Computed values

| Crystal | Space group | Case | Functional | Remark | Result |
|---|---|---|---|---|---|
| TiPt2Se3Te3 | P3m1 | Br substituting for Te (site 3 of 3), 1 in 12 | optPBE-vdW | - | electronic DOS in a window of about ±0.4 eV centered on the Fermi energy 0.490 states/eV per atom; spin polarization ratio near the Fermi energy 21.76 %; total spin magnetic moment of the cell 1.448 μ_B; largest single-site spin moment (m_max) 0.379 μ_B |
| AuPd2Hf | P4/mmm, tetragonal | Hf_{Au} (q = 0), 32-atom simulation cell | DFT (r2SCAN) | - | electronic DOS in a window of about ±0.4 eV centered on the Fermi energy 0.407 states/eV per atom |
| Rh3P2 | C222 | S substituting for P, 1 in 12 | r2SCAN+D3(BJ) | - | electronic DOS in a window of about ±0.4 eV centered on the Fermi energy 0.463 states/eV per atom |
| Ti4C3O | R-3m, rhombohedral | Vac_{Ti} (q = 0) (next to 3 C and 3 O), 32-atom simulation cell | AM05 | - | electronic DOS in a window of about ±0.4 eV centered on the Fermi energy 0.221 states/eV per atom |
| Y3Pd2Ga | P4/mmm | - | LAK | - | electronic DOS in a window of about ±0.4 eV centered on the Fermi energy 0.530 states/eV per atom |
| AlB2-type zirconium boride | - | - | DFT (PBEsol) | - | electronic DOS in a window of about ±0.4 eV centered on the Fermi energy 0.093 states/eV per atom |
| SnCu2Te3 | Cm, monoclinic | - | DFT (r2SCAN) | - | electronic DOS in a window of about ±0.4 eV centered on the Fermi energy 0.172 states/eV per atom |
| PbAgNa2Cl6 | R3, rhombohedral | Mg_{Na} (site 1 of 2), 1 of 8 replaced | r2SCAN+SOC | - | electronic DOS in a window of about ±0.4 eV centered on the Fermi energy 0.306 states/eV per atom |
| PdSc | Pm-3m, cubic | O_{i} (q = 0), 32-atom simulation cell | DFT (r2SCAN) | - | electronic DOS in a window of about ±0.4 eV centered on the Fermi energy 0.623 states/eV per atom |
| AuMg2 | Pnma, orthorhombic | Au_{Mg} (q = 0) (site 2 of 2), 24-atom simulation cell | r2SCAN+SOC | - | electronic DOS in a window of about ±0.4 eV centered on the Fermi energy 0.314 states/eV per atom |
| Ba2CoPtO6 | Fm-3m | - | DFT (r2SCAN) | not the ground state | electronic DOS in a window of about ±0.4 eV centered on the Fermi energy 0.507 states/eV per atom; spin polarization ratio near the Fermi energy -91.21 %; largest single-site spin moment (m_max) 2.955 μ_B |
| EuRbO2 | R-3m, rhombohedral | Vac_{Eu} (q = 0), 28-atom simulation cell | DFT (r2SCAN) | - | electronic DOS in a window of about ±0.4 eV centered on the Fermi energy 0.482 states/eV per atom; spin polarization ratio near the Fermi energy 99.88 %; total spin magnetic moment of the cell 33 μ_B; largest single-site spin moment (m_max) 5.839 μ_B |